[DFT (r2SCAN)] InScO3 in No. 74: harmonic mean of the directional hole effective masses = 1.127 m₀
[DFT (r2SCAN)] Cs2AuInH6 in No. 8: harmonic mean of the directional hole effective masses = 1.497 m₀, Hill-averaged shear modulus GH = 4.33 GPa, Hill-averaged Young's modulus = 11.26 GPa, Poisson's ratio (Voigt–Reuss–Hill average) = 0.300, speed of sound (longitudinal, polycrystalline) = 1.853 km/s